Fe3Co3Pd2 [P4mm] was studied in DFT (r2SCAN), where its net magnetic moment μ equals 1.89 μB per atom. Within DFT (r2SCAN), MoGeO4 [I41md] is found to have a net magnetic moment μ of 0.33 μB per atom. Within DFT (PBEsol), CoAu5 [Cmmm] (remark: not the ground state) is found to have a net magnetic moment μ of 0.28 μB per atom. Within DFT (PBEsol), MnIrCoSn [F-43m] is found to have a net magnetic moment μ of 1.25 μB per atom. TiAlS3 [Pnma] was studied in DFT (PBEsol), where its net magnetic moment μ equals 0.20 μB per atom. LaFeSe3 [Pnma] (FM) was studied in DFT (PBEsol), where its net magnetic moment μ equals 0.53 μB per atom. When CsNiF3 (phase not stated) is measured, the saturation moment per atom is 0.12 μB (4.2 K, not the form ordering near 2.7 K). hexagonal CsNiF3 [P63/mmc] (spins alternating (0001) planes) was studied in PBEsol+U, where its net magnetic moment μ equals 0.00 μB per atom. Co2Au2CuSb [P-6m2] was studied in hybrid DFT (HSE06), where its net magnetic moment μ equals 0.56 μB per atom. Co3Ni5 [Pmm2] was studied in DFT (PBEsol), where its net magnetic moment μ equals 1.01 μB per atom. Pt3Co3Al2 [Pmmm] was studied in hybrid DFT (HSE06), where its net magnetic moment μ equals 0.69 μB per atom. Within optB86b-vdW, PuRu2Si2 [Fmmm] ((001)-plane biaxial strain: +3.6%) (remark: not the ground state) is found to have a net magnetic moment μ of 0.00 μB per atom. Within DFT (PBEsol), TlNiInF6 [P312] (at the lattice parameters of TlNiGaF6) is found to have a net magnetic moment μ of 0.22 μB per atom.